Computed values

formula & symmetry & system & functional & remark & substitution energy [eV] \\
\hline
Au3Ag2In3 & C2/m & Pb_In defect (next to 4 Ag and 6 Au), substitution level 1/9 & MACE-MPA-0 (machine-learned potential) & - & 0.48 \\
NbSi4C5 & I-4m2 & Ge_C defect (site 2 of 3), substitution level 1/25 & PBEsol & - & 3.40 \\
Ba2AuGa3Al4 & P-4m2 & La substituting for Ba, 1 in 8 & r²SCAN & - & -0.67 \\
delafossite AgInO2 & - & Sb_In defect, substitution level 1/7 & PBEsol & - & 1.19 \\
M-type GdTaO4 & C2/c & Ir_Ta defect, substitution level 1/4 & HSE06 & doubtful: it includes the strain energy of another functional's geometry & 9.56 \\
BaSnTi2O6 & P4mm & N_O defect (site 4 of 4), substitution level 1/24 & PBEsol & - & 4.55 \\
Ga2Te5 & I4/m & Hf_Ga defect, substitution level 1/8 & SG4 & doubtful: it includes the strain energy of another functional's geometry & 0.28 \\
Nb5Se4 & I4/m & Ru_Nb defect (7-fold site), substitution level 1/15 & HSE06 & - & 1.53 \\
La2Ru3Fe & R-3m & Ca_La defect, substitution level 1/8 & r²SCAN & doubtful: it includes the strain energy of another functional's geometry & 0.64 \\
L12 TiPd3 & Pm-3m & Sb substituting for Ti, 1 in 8 & PBEsol & - & 1.15 \\
MgCd2Te3 & Cc & Ag_Cd defect (site 2 of 2), substitution level 1/12 & N12 & doubtful: it includes the strain energy of another functional's geometry & 1.39 \\
Cu2ZnAsS4 & I-42m & Te_S defect, substitution level 1/16 & TM & doubtful: it includes the strain energy of another functional's geometry & 0.57 \\
Ba3CrN3 & P6_3/m & C_N defect, substitution level 1/12 & PBEsol & - & 2.64 \\
hexagonal Ga2S3 & P6_1 & Ge_S defect (site 3 of 3), substitution level 1/18 & LDA & doubtful: it includes the strain energy of another functional's geometry & 2.00 \\
SrYAgSe3 & Cmcm & S substituting for Se (5-fold site), 1 in 18 & PBEsol & - & -0.21 \\
D022 TiAl3 & I4/mmm & Li_Al defect (site 1 of 2), substitution level 1/27 & HSE06 & - & 1.33 \\
MgVPd14 & P4/mmm & Ag_Pd defect (site 1 of 5), substitution level 1/28 & r²SCAN+D3(BJ) & doubtful: it includes the strain energy of another functional's geometry & 0.03 \\
ScPt2Si2 & P4/nmm & Ni substituting for Si (4-fold site), 1 in 16 & HSE06 & doubtful & 0.80 \\
RhIr2Te6 & C2/m & Sb_Ir defect, substitution level 1/12 & r²SCAN & - & 1.95 \\
NaBa2Ta3O9 & P-3m1 & S_O defect (4-fold site), substitution level 1/18 & HSE06 & - & 3.60 \\
YScIn6 & P4/mmm & Pb_In defect (next to 8 In and 4 Y), substitution level 1/24 & r²SCAN+rVV10 & - & 0.27 \\
AlN & P4_2/mnm & Ga_Al defect, substitution level 1/32 & PBEsol & - & 1.85 \\
Ti6NbMoC4 & R3m & Pb_Ti defect (site 1 of 2), substitution level 1/12 & PBEsol & - & 3.49 \\
ordered Ge0.8125Si0.1875 & R3m & Bi_Ge defect (site 9 of 13), substitution level 1/39 & LDA & doubtful: it includes the strain energy of another functional's geometry & 1.37 \\
antifluorite Mg2Si & - & In_Mg defect, substitution level 1/16 & PBEsol & doubtful & 0.65 \\
Cu2HgSiS3Te & Cm & Ga_Si defect, substitution level 1/4 & MACE-MPA-0 (machine-learned potential) & - & -0.23 \\
YScN2 & Cmmm & O substituting for N (site 4 of 4), 1 in 24 & r²SCAN+rVV10 & - & -3.26 \\
Cd3Hg3Se2Te4 & P1 & As_Te defect (4-fold site), substitution level 1/8 & r²SCAN & - & 1.22 \\
rhombohedral GeTe & - & Zn_Ge defect, substitution level 1/16 & r²SCAN & - & -0.43 \\
Ti3Ni2Au3 & P-62m & Pt_Au defect, substitution level 1/9 & SG4 & doubtful: it includes the strain energy of another functional's geometry & -0.79 \\
orthorhombic FeSi2 & - & Li_Fe defect (site 1 of 2), substitution level 1/8 & r²SCAN & - & 3.06 \\
AuSb2S2 & P-1 & Ni_Au defect, substitution level 1/6 & r²SCAN+rVV10 & - & -0.28 \\